DFT results

We ran optB86b-vdW on a bilayer of GaSe-type GaInSe2 (Se-Ga-In-Se from the bottom) on SnSe2 sliding from AbC AccA to AbC BaaB stacking (sites lettered from the bottom, anions in capitals, strained to a common lattice) (remark: not checked against measurements; sensitive to the choice of valence shells) and found that its interlayer binding energy (in AbC AccA stacking) is 19.45 meV/Å², its sliding barrier out of AbC AccA stacking is 19.78 meV per unit cell, its activation energy for interlayer sliding per unit area from AbC AccA stacking is 1.531 meV Å⁻², its ΔE_s per unit cell, starting from AbC BaaB stacking is 15.40 meV per unit cell and its max. interlayer shear stress leaving AbC AccA stacking is 315 MPa.
We ran r²SCAN+rVV10 on Zn impurity at the coincidence-matched Mo(110)/bilayer-graphene heterointerface (one solute atom per 1.12 nm², matched at 16:22 surface cells, rotated by 6.2°, graphene strained by -0.1% and -2.6%) (remark: the same calculation in r2SCAN missed its lab check; an idealized interface, with no sites tried inside the graphene) and found that its Rice-Wang ΔW_sep per solute, solute retained on the cleaved Mo surface (< 0 embrittling) is -0.15 eV and its change in the Griffith work of interfacial separation due to the solute (solute on the Mo fracture surface) is -0.02 J/m^2.
When the reaction SiCl4* → SiCl3* + Cl* on Ni/Si-terminated NiSi(111) precovered with 2.6 PF3 per nm² (1.16 nm² cell) is calculated with harmonic transition-state theory on r²SCAN+rVV10//rev-vdW-DF2 (remark: the same calculation in rev-vdW-DF2 missed its lab check on clean surfaces' barriers; may be too fast, as any rise to the separated fragments isn't counted), the decadic logarithm of the forward rate coefficient in s⁻¹ at 200 °C is 3.7, the decadic logarithm of the forward rate coefficient in s⁻¹ at 300 °C is 5.1, the decadic logarithm of the forward rate coefficient in s⁻¹ at 400 °C is 6.1 and the log10 of the unblocked reaction probability per gas-surface encounter at 300 °C (no blocking by the layer) is -7.2.
We ran r²SCAN+rVV10 on Se-site Sn in tetragonal MgZnSe₂ (P4̄m2) (an ordered alloy) (remark: this charge state isn't settled) and found that its Bader charge of the Sn atom in charge state +4 is 0.89 e, its Bader charge of the Sn atom in charge state +3 is 0.50 e, its Bader charge of the Sn atom in charge state +1 is -0.28 e, its Bader charge of the Sn atom in charge state 0 is -0.65 e and its Bader charge of the Sn atom in charge state -1 is -1.03 e.
When S at a vacancy trap on the Pt sublattice of cubic PtAl₂ (platinum dialuminide) (Fm3̄m) (S next to 8 Al) is calculated with r²SCAN, the smallest ħω of the three localized S modes in a rigid host lattice is 18 meV, the ħω_2 of S in the frozen host (ω_1 ≤ ω_2 ≤ ω_3) is 18 meV and the highest S vibrational frequency ħω in the rigid-lattice approximation is 18 meV.
We ran r²SCAN-D4//ωB97X-D3(BJ) on the gas-phase silylation reaction CoCl₂ + Si₂H₆ → Co(SiH₃)Cl + SiH₃Cl (remark: not checked against measurements) and found that its ΔH of reaction at 298 K is 63.1 kJ mol⁻¹.
When interstitial P in monoclinic HfO2 (P21/c) (charge +3, no free-carrier scattering, averaged over directions) is calculated with PBEsol (partly with r²SCAN force constants) + T-matrix and Boltzmann transport (remark: the same calculation in r2SCAN missed its lab check on dopants that give free carriers; the defect's scattering is probably a little low; the host's anharmonic force constants fit less well than usual), the lattice thermal conductivity at 300 K for a defect concentration of 1 × 10¹⁷ cm⁻³ is 13.1 W/(m·K), the phonon thermal conductivity at 300 K and a defect density of 1 × 10¹⁸ cm⁻³ is 13.1 W/(m·K), the lattice thermal conductivity at 300 K for a defect concentration of 1 × 10¹⁹ cm⁻³ is 12.6 W/(m·K), the lattice thermal conductivity at 300 K for a defect concentration of 1 × 10²⁰ cm⁻³ is 9.77 W/(m·K) and the κ_lat(300 K) at a defect concentration of 1×10²¹ cm⁻³ is 4.90 W/(m·K).
When the band of the symmetric Ni-Mo stretch of Mo bonded to Cl, three Ni and two O (mixed with the motion of the slab's own bonds; one mode per cell) at the reacting site after the step MoO2Cl2 → MoO2Cl* + Cl* on bare Ni(111) (0.8 nm² cell) is calculated with rev-vdW-DF2 (remark: not checked against measurements; the product may have lower forms), the IR band intensity per simulation cell (electric field along the surface normal) is 0.3 km/mol.
When a C atom (bonded to 3 H and O) of intact adsorbed MeOH on bare α-Al2O3(1-102) (coverage 0.82 per nm²) is calculated with r²SCAN on r²SCAN+rVV10 geometries, the Bader effective charge of carbon in the ground state is 0.50 e, the net Bader charge of the core-ionized carbon atom, core-hole charge included is -0.59 e and the Bader electrons gained by the adsorbate upon core-hole creation (overestimates the charge transfer) is 0.13.
We ran r²SCAN+rVV10 on Zn-Zr co-doped wurtzite AlN with 16.7% Zn and 16.7% Zr on the cation sites ((0001) film at -1% biaxial strain, one quasi-random Al32Zn8Zr8N48 cell, lowest unconstrained path found for polarization reversal in 48 formula units) and found that its transition-state cell volume normalized per cation site is 22.89 Å³, its axial ratio c/a of the saddle-point configuration is 1.631 and its calculated band gap (at the transition state) is 2.18 eV.
We ran r²SCAN+rVV10 on the etch reaction AlF3(s) + 3 Htfac(g) → Al(tfac)3(g) + 3 HF(g) (tfac = trifluoroacetylacetonate) of bulk AlF3 (R-3c) and found that its overall energy of reaction per atom etched is 2.07 eV.
When CH₃C(O)₂CHC(CH)O* + O* → CH₃C(O)₂CHC(C)O* + OH* on Rh(100) is calculated with harmonic transition-state theory on optB88-vdW//rev-vdW-DF2 (remark: the same calculation in rev-vdW-DF2 missed its lab check on barriers), the log10(k_f/s⁻¹) at 200 °C, per site at unit coverages is 2.1, the log10(k_f/s⁻¹) at 300 °C, per site at unit coverages is 4.0, the log10(k_f/s⁻¹) at 400 °C, per site at unit coverages is 5.3 and the log10(k_rev/s⁻¹) at 300 °C, per site at unit coverages is 3.4.
When O in an interstitial position complexed with Ge-site P in zinc-blende SiGe (an ordered alloy, charge -1, C2v symmetry, local vibrational mode: the 2nd highest of 8) is calculated with RPBE at r²SCAN's lattice, the ω_harm (64-site cell, 1 k-point) is 547 1/cm.
When the aqueous cleavage of the Si-N bond of SiF3-N(SiH3)2 (a cluster model of silicon nitride) by OH⁻ (no further explicit waters, etchant at 1 mol/L, associative path) is calculated with ωB97M-V/C-PCM//B3LYP-D4 (remark: this method missed its lab check; with so few waters the barrier may be far off; ωB97M-V's Si-N barriers are far below those from measured etch rates), the effective activation Gibbs energy at 25 °C (maximum rise above the lowest preceding minimum, reactants included) is 96.1 kJ mol⁻¹ and the log10 of the Eyring rate constant per bond (s⁻¹) at 25 °C and 1 M etchant is -4.0.
When an O atom (bonded to 2 Ga and 1 Zn; 3.91 Å from the defect) at interstitial H (charge -1; as H on metal; nearest metals Ga at 1.6 Å, Zn at 1.8 Å, Ga at 2.8 Å, Ga at 2.9 Å and Ga at 3.0 Å) in amorphous multicomponent oxide with In, Ga and Zn cations in a mole ratio of 1:4:1 is calculated with HSE06 on r²SCAN geometries (remark: such values missed their lab check; a learned potential made the glass; usually not the lowest form at this charge), the C_Q(¹⁷O) is 6.05 MHz.
When an O atom (bonded to 1 Ga and 3 Zn; 2.47 Å from the defect) at interstitial H (charge -1; as H on metal; nearest metals Zn at 1.7 Å, Ga at 1.9 Å, Zn at 2.4 Å, Ga at 2.5 Å and In at 3.4 Å) in amorphous multicomponent oxide with In, Ga and Zn cations in a mole ratio of 1:2:1 is calculated with HSE06 on r²SCAN geometries (remark: such values missed their lab check; a learned potential made the glass; usually not the lowest form at this charge; the sign means little, as η is near 1), the C_Q(¹⁷O) is -1.91 MHz.
We ran TASK on interstitial H near the interface of Si₃N₄ on the polar faces of GaN (2.7 Å into the amorphous Si3N4 from interface 1, the Ga face, (0001), of GaN against Si3N4, bonded to 1 N at charge +2, bonded to 1 Si at charge -1) (remark: one site in one model; the defect moves or rebonds away from this site; the H stays a proton, with its electrons on the stack's own atoms; its depth differs with its charge; the same calculation in HSE06 missed its lab check) and found that its defect effective U parameter centered on charge state 0 is -0.82 eV.
We ran r²SCAN on an O atom (bonded to 3 In and 1 Zn; 3.66 Å from the defect) at an O vacancy with one H 2.5 Å away (charge -1; as H on metal; the missing O was bonded to 2 In and 1 Ga; the metals nearest to the vacant site are In at 1.4 Å, Ga at 1.6 Å, In at 2.2 Å, In at 3.2 Å and In at 3.5 Å) in amorphous In-Ga-Zn oxide (In:Ga:Zn = 10:1:1) (remark: such values missed their lab check; a learned potential made the glass; metals trap two of the electrons, and in HSE06 such forms are almost never as stable as charge +1) and found that its C_Q(¹⁷O) is -4.42 MHz and its η_Q is 0.63.
When the reaction SiHCl3* → SiHCl2* + Cl* on Si-terminated CoSi2(111) precovered with 0.7 iPr-dad per nm² (1.49 nm² cell, iPr-dad: 1,4-diisopropyl-1,4-diazabutadiene) is calculated with rev-vdW-DF2 (remark: this method missed its lab check on clean surfaces' barriers; the clean surface's cell may differ in width), the TS energy shift, covered minus clean surface, gas-referenced is -0.47 eV.
We ran HSE06 on r²SCAN geometries on an O atom (neighbours Ga at 1.84 Å (which has 4 O), In at 2.13 Å (4 O), In at 2.19 Å (6 O); 3.82 Å from the defect) at an O vacancy holding one H (charge 0; as H on metal; the missing O was bonded to 2 In and 1 Zn; nearest metals Zn at 1.8 Å, In at 2.2 Å, In at 2.3 Å, Zn at 2.9 Å and Ga at 3.5 Å) in amorphous In-Ga-Zn oxide (In:Ga:Zn = 2:1:2) (remark: not checked against measurements; a learned potential made the glass; it may ionize in a larger cell; this form is never the stable one in HSE06) and found that its isotropic ¹⁷O hyperfine constant a_iso is -91.0 MHz, its smallest-magnitude ¹⁷O A-tensor principal component is -80.0 MHz, its oxygen-17 principal hyperfine parameter A of intermediate magnitude is -80.0 MHz and its ¹⁷O HFC tensor principal value of greatest magnitude is -114 MHz.
We ran one-shot HSE06 on r²SCAN+rVV10 orbitals and geometries on a free-standing (1̄11) slab of monoclinic (P21/c) HfO₂ with 6 cation layers (with 2 H2O taken up on each face, doped with 1 Si for Hf per 44 Å² cell, dopants in the outermost cation layer) (remark: not checked against measurements; includes a lasting rearrangement of the host) and found that its reaction energy for Si doping from alpha-cristobalite, expelling monoclinic-phase HfO₂ is 0.980 eV per Si.
We ran LAK on r²SCAN geometries on a Zn atom (bonded to 4 O; 2.66 Å from the defect) at interstitial H (charge -1; as a hydroxyl; nearest metals In at 2.5 Å, Zn at 2.7 Å, Zn at 2.7 Å, In at 3.6 Å and Ga at 3.6 Å) in a-InGaZnO₄ (low density, 4.75 g/cc) (remark: such values missed their lab check; a learned potential made the glass; metals trap two of the electrons, and in HSE06 such forms are almost never as stable as charge +1) and found that its C_Q(⁶⁷Zn) is 12.7 MHz.
When an ordered monolayer of the phosphonic acid C7H9O3P (R-PO(OH)2 → RPO3H* + ½ H2, R = benzyl) on bare TiN(100) (4.48 molecules per nm², 2 per cell) is calculated with optB88-vdW on rev-vdW-DF2 geometries (remark: not checked against measurements), the energy of reaction per attached molecule starting from the unfunctionalised substrate and the gas (negative if downhill) is -3.75 eV.
We ran r²SCAN on HSE06 geometries on a N vacancy defect complexed with Al-site Mg in 2H-aluminium nitride (charge +1, spin 1/2, about Cs symmetry, nucleus: Mg with 3 N at 1.99 to 2.01 Å, part of the defect, 3.33 Å from the atom with the most spin) and found that its ²⁵Mg quadrupolar coupling constant C_Q is 23.8 MHz and its spin density integrated over the atom's Voronoi cell is 0.145 electrons.
We ran r²SCAN+rVV10 on tetragonal (P42/nmc) Hf0.5Zr0.5O2 with Sr on 6.25% of the cation sites and Nb on 12.5% of the cation sites (stress-free, one quasi-random Hf13Zr13Nb4Sr2O64 cell) (remark: not checked against measurements; the tetragonal cell is distorted, and is tetragonal only on average) and found that its VRH bulk modulus is 154 GPa and its G_H is 53 GPa.
We ran r²SCAN on an O atom (bonded to 1 In and 2 Ga; 2.79 Å from the defect) at interstitial H (charge +1; as a hydroxyl; nearest metals Ga at 2.5 Å, In at 2.6 Å, In at 2.8 Å, In at 2.8 Å and In at 3.1 Å) in amorphous In-Ga-Zn oxide (In:Ga:Zn = 2:3:1) (remark: not checked against measurements; a learned potential made the glass; without the cell's charged background, about 0.2 eV higher per unit of positive charge; with the core hole its sign may differ) and found that its initial-state O 1s core-level shift (CLS) from the mean O binding energy in the defect-free film is -0.32 eV and its change in the atom's initial-state O 1s binding energy on introducing the defect is -0.42 eV.
When a C atom (in C2H5; bonded to 2 H and C, and to Pt of the surface; one of 2 alike) of reacted GaEt3 (split into C2H5Ga (on Pt) and 2 × C2H5 (on Pt)) on pristine platinum (111) substrate (coverage 0.94 per nm²) is calculated with PBEsol ΔSCF on r²SCAN+rVV10 geometries (remark: its lab check passed, but had no case like this; other products may be lower), the C 1s binding energy (referenced to the Fermi level, calibrated to one measured line) is 283.37 eV.
When InSb (space group F-43m) doped with 2.3×10²⁰ cm⁻³ Ge occupying 1.56% of the Sb sublattice (periodic array of neutral dopants, at the undoped r2SCAN+rVV10 lattice, no spin-orbit coupling) is calculated with TASK on r²SCAN geometries (remark: not checked against measurements), the Fermi-surface band velocity as a fraction of the undoped band's, corrected for folding by the dopant superlattice is 0.99, the unfolded spectral weight at the Fermi level is 98 %, the Ge contribution to the band at the Fermi level is 1.7 % and the projection of the pristine host band onto the atom the dopant replaces, at the Fermi surface is 1.3 %.
We ran r²SCAN+rVV10 on the reaction Si-H + NH3 → Si-NH2 + H2 of one molecule with one Si-H bond in hydrogenated amorphous silicon (a-Si:H) containing 10% hydrogen (H₁₂Si₁₀₈ supercell) (at one 1.5 Å bond picked as typical, with the attacked Si bonded to H at 1.50, Si at 2.35, Si at 2.36 and Si at 2.36 Å, and the leaving H to 1 Si, in the product) (remark: a learned potential made the glass) and found that its Si(attacked)–N(molecule) distance is 1.73 angstrom.
When an O vacancy near the interface of SiO2 on Si0.5Ge0.5(001) strained to Si (5.7 Å into the amorphous SiO2 from interface 1, total charge 0, reaction: Si-Si + HF → Si-F + H-Si) is calculated with r²SCAN+rVV10 (remark: one path at one site in one model; not checked against measurements), the apparent reaction barrier measured from the isolated neutral site and gaseous HF is 1.02 eV and the FS energy referenced to the separated reactants, neutral site and gas-phase HF is -2.71 eV.
We ran harmonic transition-state theory on r²SCAN+rVV10//rev-vdW-DF2 on (CH₃)₂NNH₂* → CH₃N(CH₂)NH₂* + H* on Ru(0001) already carrying 9.8 × 10¹⁴ CO/cm² (1.02 nm² cell) (remark: the same calculation in rev-vdW-DF2 missed its lab check on clean surfaces' barriers; the layer rearranges into a higher form than its reference, and a lower one may exist; any barrier to entering the layer is left out; may be too fast, as any rise to the separated fragments isn't counted) and found that its log10 of the unblocked reaction probability per gas-surface encounter at 300 °C (no blocking by the layer) is 0.0.
We ran HSE06 on r²SCAN geometries on an O atom (bonded to 1 Ga and 3 Zn at 1.85 to 2.04 Å) in amorphous Ga-Zn-O with Ga:Zn = 1:5 (defect-free, quenched sample 5) (remark: such values missed their lab check; a learned potential made the glass) and found that its C_Q(¹⁷O) is -2.49 MHz.